DFT results

Compound & Space group & Case & Method & Remark & Transverse orbital magnetoresistance ratio averaged over three axes for field times mean free path of 100 T nm [%] & Transverse orbital magnetoresistance ratio averaged over three axes for field times mean free path of 1000 T nm [%] & Orbital LMR at B × MFP = 100 T nm (mean of three axes) [%] & Orbital LMR at B × MFP = 1000 T nm (mean of three axes) [%] \\
\hline
Nb$_4$CoP & P4/mcc & cell and coordinates from the r²SCAN meta-GGA & r2SCAN + Boltzmann transport with a constant mean free path & not checked against measurements & 4.4 & 100 & 1.9 & 24 \\
β1-Cu$_3$Al & - & cell and coordinates from the r²SCAN meta-GGA & HSE06 + Boltzmann transport with a constant mean free path & not checked against measurements; the lattice has imaginary phonons at 295 K in one or more functionals & 0.96 & 18 & 0.37 & 8.1 \\
LaNiIn & P-62m & cell and coordinates from the r²SCAN meta-GGA & HSE06 + Boltzmann transport with a constant mean free path & not checked against measurements & 2.3 & 64 & 1.1 & 21 \\
MgHg$_2$ & I4/mmm & cell and coordinates from the r²SCAN meta-GGA & r2SCAN + Boltzmann transport with a constant mean free path & not checked against measurements & 1.8 & 44 & 1.0 & 19 \\
vulcanite CuTe & Pmmn & r2SCAN structure, axes a < b < c & LAK + Boltzmann transport with a constant mean free path & not checked against measurements; without dispersion, so weakly bound layers or chains may lie too far apart; the lattice has imaginary phonons at 295 K in one or more functionals & 1.0 & 33 & 0.98 & 19 \\
CaAuAl & Pnma & r2SCAN structure, axes b < a < c & LAK + Boltzmann transport with a constant mean free path & not checked against measurements & 1.9 & 45 & 0.85 & 16 \\
LuAu$_2$ & I4/mmm & cell and coordinates from the r²SCAN meta-GGA & r2SCAN + spin-orbit coupling + Boltzmann transport with a constant mean free path & not checked against measurements & 0.49 & 19 & 0.26 & 11 \\
LuPdGa$_2$ & Cmcm & crystal structure from r2SCAN, cell edges a, c, b in order of increasing length & LAK + Boltzmann transport with a constant mean free path & not checked against measurements & 0.90 & 26 & 0.35 & 10 \\
LaNiSb & P6$_3$/mmc & cell and coordinates from the r²SCAN meta-GGA & r2SCAN + Boltzmann transport with a constant mean free path & not checked against measurements & 1.4 & 49 & 0.056 & 0.98 \\
YNiGa$_2$ & Cmcm & crystal structure from r2SCAN, cell edges a, c, b in order of increasing length & r2SCAN + Boltzmann transport with a constant mean free path & not checked against measurements & 0.99 & 24 & 0.24 & 6.7 \\
La3Te4 & I-43d & r2SCAN structure & r2SCAN + spin-orbit coupling + Boltzmann transport with a constant mean free path & not checked against measurements; without dispersion, so weakly bound layers or chains may lie too far apart & 0.71 & 16 & 0.41 & 6.5 \\
rhodium metal (Rh) & Fm-3m & cell and coordinates from the r²SCAN meta-GGA & LAK + Boltzmann transport with a constant mean free path & not checked against measurements & 0.93 & 21 & 0.65 & 11 \\
Nb3Ni2Si & Fd-3m & r2SCAN structure & r2SCAN + Boltzmann transport with a constant mean free path & not checked against measurements & 6.2 & 110 & 3.9 & 41 \\
nickeline (NiAs) & P63/mmc & r2SCAN structure & PBEsol + Boltzmann transport with a constant mean free path & not checked against measurements; the lattice has imaginary phonons at 295 K in one or more functionals & 0.90 & 25 & 0.50 & 11 \\
Rh$_3$P$_2$ & P-4m2 & cell and coordinates from the r²SCAN meta-GGA & PBEsol + Boltzmann transport with a constant mean free path & not checked against measurements; the lattice has imaginary phonons at 295 K in one or more functionals & 0.61 & 25 & 0.30 & 10 \\
AlTi$_4$N$_3$ MAX phase & - & cell and coordinates from the r²SCAN meta-GGA & HSE06 + Boltzmann transport with a constant mean free path & not checked against measurements & 4.9 & 130 & 1.2 & 21 \\